DFT results

rev-vdW-DF2 gives CsRbO in R$\bar{3}$m, rhombohedral a net magnetic moment μ of 0.00 Bohr magnetons per atom.
r2SCAN+rVV10 predicts that TiSiSe in Pnma, orthorhombic has a net magnetic moment μ of 0.00 Bohr magnetons per atom.
r2SCAN+rVV10 gives Ba$_{2}$InSbTe$_{5}$ in Cmc2$_{1}$, orthorhombic a net magnetic moment μ of 0.00 Bohr magnetons per atom.
r2SCAN+rVV10 predicts that TlAl2AsS2 in P-4m2 has a net magnetic moment μ of 0.00 Bohr magnetons per atom.